First-principles data

## alpha-aluminum oxide [R-3c], pair made of carbon incorporated on the aluminum sublattice and an interstitial hydrogen atom, charge -1, spin 1/2, about C1 symmetry, nucleus: C with 1 H at 1.05 Å and 2 O at 1.40 to 1.42 Å, part of the defect and with the most spin
PBEsol on HSE06 geometries results
remark: this charge is never the stable one
isotropic ¹³C hyperfine coupling constant: 395 MHz
¹³C anisotropic hyperfine parameter b (A∥ = a + 2b): 72.1 MHz
site spin magnetisation (Voronoi-cell integration): 0.656 electrons

## cubic diamond (carbon), carbon interstitial, charge -1, spin 1/2, about C2v symmetry, nucleus: C with 4 C at 1.49 to 1.56 Å, 2.21 Å from the atom with the most spin, mean of 4 alike
HSE06 results
isotropic ¹³C hyperfine coupling constant: 39.6 MHz
¹³C anisotropic hyperfine parameter b (A∥ = a + 2b): 3.21 MHz
site spin magnetisation (Voronoi-cell integration): 0.029 electrons
atomic s spin population ρ_s (PAW sphere): 0.005 electrons
atomic p spin population ρ_p (PAW sphere): 0.013 electrons